First-principles data

Q: What does HISS + one-dimensional multiphonon theory with HSE06 coupling give for an interstitial nitrogen atom in m-hafnium oxide (net magnetization 1 μB (q = -2), 0 μB (q = -3)) (remark: one charge is never the lowest (negative U); the same atoms are lower as another defect; the carrier changes its orbital on the way; depends on where the coupling is taken; such values missed their lab check badly, and real capture can be far faster)?
A: The direct multiphonon capture cross-section at 300 K (electron capture at charge -2) is 3.1e-24 cm².